formula; space group; case; method; remark; result
paraelectric BaAl2O4; -; oxygen vacancy (V_{O}), Wyckoff position 2c at (1/3, 2/3, 0.25); r2SCAN with HSE06 band edges; "further charges may be stable; The perfect crystal gains by a distortion that a defect or a carrier set off in another calculation, so it is probably unstable at 0 K, and these numbers are for the undistorted form"; "transition level ε(2+/+) measured from the VBM 2.71 eV; transition level ε(2+/+) measured down from the CBM 2.90 eV; transition level ε(+/0) measured from the VBM 3.24 eV; transition level ε(+/0) measured down from the CBM 2.37 eV"
Y0.25Sn0.75MgCu4; F-43m; random alloy; r²SCAN; -; enthalpy of formation -0.13 eV/atom
AgCu3O2; R-3m; oxygen vacancy (V_{O}), Δμ at the growth limit of lowest defect ΔH_f; r2SCAN with HSE06 band edges; further charges may be stable; formation energy (E_F = E_g/2) 0.77 eV
InAlO3; P63/mmc; magnesium substituting for indium (Mg_{In}); r2SCAN with HSE06 band edges; further charges may be stable; PL FWHM (300 K, electron capture, initial charge 0) 0.69 eV
In2S3 (001); I41/amd; top layer 2 S, then 2 In, 2 S and In; r²SCAN; -; outward relaxation of surface S atoms relative to the slab center 0.16 Å
BaTi2O5; Pnma; neutral Ba vacancy, Ba-rich; r²SCAN; -; change in net magnetic moment 0.0 μB
Sr2Bi2O5; P21/m; chlorine substituting for oxygen (Cl_{O}), Wyckoff position 4f (0.19, 0.51, 0.93); r2SCAN with HSE06 band edges; -; "transition level ε(+/0) measured from the VBM 2.62 eV; transition level ε(+/0) measured down from the CBM 0.59 eV; transition level ε(0/−) measured from the VBM 2.84 eV; transition level ε(0/−) measured down from the CBM 0.37 eV"
monoclinic HfO2; P21/c; barium–zirconium complex (Ba_{Hf}–Zr_{Hf}); r²SCAN; "the host may rearrange around Ba_Hf–Zr_Hf(+1); a lower state of Ba_Hf–Zr_Hf(+1) may be missing; the host may rearrange around Ba_Hf–Zr_Hf(0)"; transition level ε(+/0) measured from the VBM 0.07 eV
pyrochlore Ca2Ta2O7 (110); -; top layer half a plane of O, then half a plane of CaTa, half a plane of O and CaTaO3; r²SCAN; -; "energy of occupied surface states above the valence band maximum 0.47 eV; direction-averaged surface stress (tensile positive) 0.7 N/m"
zinc-blende GaAs; -; Cr_{i} migration, q=+1, unpaired electrons: 5; HSE06; -; three-dimensional migration energy 0.50 eV
Li2SrGeS4; I-42m; Mg on Li's site, in the growth that favours it most; r2SCAN with HSE06 band edges; further charges may be stable; "charge-state +1 formation energy (E_F at the VB maximum) -1.24 eV; charge-state -1 formation energy (E_F at the VB maximum) 5.00 eV"
ZrMn6Ge6; P6/mmm; dilute-limit Mo incorporation; r²SCAN; it replaces Mn; "enthalpy of solution at saturation 0.51 eV; volume change 9.0 Å³ per solute atom"